Within r²SCAN+rVV10, an unsupported (110) slab of rutile SnO2 (space group P42/mnm) containing 6 cation layers (bare 2×1 slab) (remark: not checked against measurements) is found to have a surface excess stress parallel to the cell edge of length 6.40 Å (positive values indicate tension) of 3.07 N/m, an in-plane surface stress normal to the 6.40 Å lattice vector (positive = tensile) of -0.82 N/m and an absolute value of the shear surface stress τxy with x parallel to the 6.40 Å lattice vector of 0.00 N/m.